{"compound": "Ca3Zn2As4", "space_group": "C2/m", "system": "(010) surface, 6.2 Å film", "method": "PBEsol", "DOS near EF (about ±0.2 eV) [states/eV per atom]": 0.254}
{"compound": "vanadium indium aluminum oxide VIn2AlO6", "space_group": "R3, no. 146", "system": "neutral vacancy on the In sublattice (site 2 of 2), 40-atom cell", "method": "HISS", "calculated largest energy gap near the Fermi level [eV]": 3.550, "calculated E_LUMO − E_HOMO [eV]": 3.550, "total spin moment ms of the cell [μ_B]": 5, "maximum local spin moment [μ_B]": 1.677}
{"compound": "cesium gold telluride CsAuTe", "space_group": "Pmma, no. 51", "method": "HSE06", "calculated minimum vertical band gap [eV]": 1.860}
{"compound": "cubic monocalcium silicate perovskite", "space_group": "Pm-3m, no. 221", "system": "Ba incorporated on the Ca sublattice, 1 in 8", "method": "SevenNet-l3i5 (machine-learned potential)", "substitutional energy [eV]": 2.20}